Calculated properties

Within r2SCAN, Ru2Ba3O9 [R-3c] is found to have a mean phonon frequency (Ba) of 88 cm-1, a mean phonon frequency (Ru) of 250 cm-1 and a mean phonon frequency (O) of 369 cm-1.
AlCaSr2O4F [Fmmm] was studied in r2SCAN, where its mean phonon frequency (Sr) equals 145 cm-1, its mean phonon frequency (Ca) equals 214 cm-1, its mean phonon frequency (Al) equals 491 cm-1, its mean phonon frequency (O) equals 389 cm-1 and its mean phonon frequency (F) equals 257 cm-1.
LuTlTe2 [R-3m] was studied in r2SCAN+rVV10, where its mean phonon frequency (Tl) equals 43 cm-1, its mean phonon frequency (Lu) equals 90 cm-1 and its mean phonon frequency (Te) equals 98 cm-1.
MgIr2O6 [P42/mnm] was studied in r2SCAN, where its mean phonon frequency equals 418 cm-1, its Debye temperature of the mean phonon frequency equals 801 K, its widest phonon gap equals 76 cm-1, its zero point energy equals 77.7 meV/atom and its isochoric specific heat at 298 K equals 0.314 J/(g K).
Within r2SCAN, RhPt2CuO6 [Cmmm] is found to have a mean phonon frequency of 377 cm-1, a Debye temperature of the mean phonon frequency of 724 K, a widest phonon gap of 16 cm-1, a zero point energy of 70.2 meV/atom and an isochoric specific heat at 298 K of 0.284 J/(g K).
In3Pd2 [P-3m1] was studied in r2SCAN, where its mean phonon frequency (Pd) equals 116 cm-1 and its mean phonon frequency (In) equals 114 cm-1.
Within r2SCAN, ZnSeO3 [Pnma] is found to have a mean phonon frequency (Zn) of 148 cm-1, a mean phonon frequency (Se) of 262 cm-1 and a mean phonon frequency (O) of 428 cm-1.
KAgF3 [Pnma] was studied in r2SCAN, where its mean phonon frequency (K) equals 114 cm-1, its mean phonon frequency (Ag) equals 157 cm-1 and its mean phonon frequency (F) equals 220 cm-1.
Al2Mg3Si3O12 [Ia-3d] was studied in r2SCAN, where its mean phonon frequency (Mg) equals 239 cm-1, its mean phonon frequency (Al) equals 439 cm-1, its mean phonon frequency (Si) equals 599 cm-1 and its mean phonon frequency (O) equals 524 cm-1.
FeYSr3O6 [R-3c] was studied in r2SCAN+U, where its mean phonon frequency (Sr) equals 143 cm-1, its mean phonon frequency (Y) equals 207 cm-1, its mean phonon frequency (Fe) equals 247 cm-1 and its mean phonon frequency (O) equals 360 cm-1.
Within r2SCAN+U, MnF2 [Pbcn] is found to have a mean phonon frequency (Mn) of 201 cm-1 and a mean phonon frequency (F) of 264 cm-1.
HgK4Sb2 [R-3m] was studied in r2SCAN+rVV10, where its mean phonon frequency (K) equals 94 cm-1, its mean phonon frequency (Hg) equals 64 cm-1 and its mean phonon frequency (Sb) equals 86 cm-1.
AlInO3 [P63/mmc] was studied in r2SCAN, where its mean phonon frequency (In) equals 181 cm-1, its mean phonon frequency (Al) equals 420 cm-1 and its mean phonon frequency (O) equals 478 cm-1.
Within r2SCAN, Mn2SrP2 [I4/mmm] is found to have a mean phonon frequency (Sr) of 91 cm-1, a mean phonon frequency (Mn) of 187 cm-1 and a mean phonon frequency (P) of 250 cm-1.
Within r2SCAN+U, AlIn2FeO6 [R3] is found to have a mean phonon frequency (Fe) of 251 cm-1, a mean phonon frequency (In) of 174 cm-1, a mean phonon frequency (Al) of 389 cm-1 and a mean phonon frequency (O) of 454 cm-1.
6H hexagonal perovskite MgRbCl3 was studied in r2SCAN+rVV10, where its mean phonon frequency (Rb) equals 61 cm-1, its mean phonon frequency (Mg) equals 249 cm-1 and its mean phonon frequency (Cl) equals 152 cm-1.
Within r2SCAN, Lu4Ba3O9 [R32] is found to have a mean phonon frequency (Ba) of 93 cm-1, a mean phonon frequency (Lu) of 146 cm-1 and a mean phonon frequency (O) of 356 cm-1.
Al4Sr9Ba3O16F4 [P422] was studied in r2SCAN, where its mean phonon frequency (Ba) equals 105 cm-1, its mean phonon frequency (Sr) equals 148 cm-1, its mean phonon frequency (Al) equals 482 cm-1, its mean phonon frequency (O) equals 378 cm-1 and its mean phonon frequency (F) equals 253 cm-1.
Within r2SCAN, Ta4N5 [I4/m] is found to have a mean phonon frequency (Ta) of 146 cm-1 and a mean phonon frequency (N) of 548 cm-1.
Within r2SCAN, Ag6PtF12 [R-3] is found to have a mean phonon frequency (Ag) of 101 cm-1, a mean phonon frequency (Pt) of 186 cm-1 and a mean phonon frequency (F) of 245 cm-1.
Within r2SCAN, BaAsF5 [P-1] is found to have a mean phonon frequency (Ba) of 97 cm-1, a mean phonon frequency (As) of 224 cm-1 and a mean phonon frequency (F) of 261 cm-1.
Within r2SCAN, ZnNdSbO [P4/nmm] is found to have a mean phonon frequency (Nd) of 125 cm-1, a mean phonon frequency (Zn) of 121 cm-1, a mean phonon frequency (Sb) of 111 cm-1 and a mean phonon frequency (O) of 378 cm-1.
Hg2CdTeSe2 [Cmc21] was studied in r2SCAN+rVV10, where its mean phonon frequency equals 101 cm-1, its Debye temperature of the mean phonon frequency equals 194 K, its widest phonon gap equals 24 cm-1, its zero point energy equals 18.8 meV/atom and its isochoric specific heat at 298 K equals 0.182 J/(g K).
IrK4O4 [C2/m] was studied in r2SCAN, where its mean phonon frequency (K) equals 137 cm-1, its mean phonon frequency (Ir) equals 149 cm-1 and its mean phonon frequency (O) equals 366 cm-1.
VMg2LaN4 [Pmn21] was studied in r2SCAN, where its mean phonon frequency (La) equals 123 cm-1, its mean phonon frequency (Mg) equals 313 cm-1, its mean phonon frequency (V) equals 385 cm-1 and its mean phonon frequency (N) equals 492 cm-1.
VTaAg6S8 [P-4m2] was studied in r2SCAN+rVV10, where its mean phonon frequency (Ag) equals 84 cm-1, its mean phonon frequency (Ta) equals 150 cm-1, its mean phonon frequency (V) equals 285 cm-1 and its mean phonon frequency (S) equals 265 cm-1.
CoSnS [P21/c] was studied in r2SCAN, where its mean phonon frequency (Co) equals 239 cm-1, its mean phonon frequency (Sn) equals 133 cm-1 and its mean phonon frequency (S) equals 308 cm-1.
Within r2SCAN+rVV10, Pt3MnO8 [R-3m] is found to have a mean phonon frequency (Mn) of 315 cm-1, a mean phonon frequency (Pt) of 203 cm-1 and a mean phonon frequency (O) of 519 cm-1.
Within r2SCAN, K2PdF4 [C2/m] is found to have a mean phonon frequency (K) of 135 cm-1, a mean phonon frequency (Pd) of 184 cm-1 and a mean phonon frequency (F) of 274 cm-1.
Pt2PdCoO6 [Cmmm] was studied in r2SCAN+U, where its mean phonon frequency (Co) equals 169 cm-1, its mean phonon frequency (Pd) equals 221 cm-1, its mean phonon frequency (Pt) equals 204 cm-1 and its mean phonon frequency (O) equals 529 cm-1.
Ni2Te3O8 [C2/c] was studied in r2SCAN+U, where its mean phonon frequency (Ni) equals 215 cm-1, its mean phonon frequency (Te) equals 183 cm-1 and its mean phonon frequency (O) equals 434 cm-1.
Within r2SCAN+rVV10, AuBa2P [Fm-3m] is found to have a mean phonon frequency (Ba) of 77 cm-1, a mean phonon frequency (Au) of 49 cm-1 and a mean phonon frequency (P) of 164 cm-1.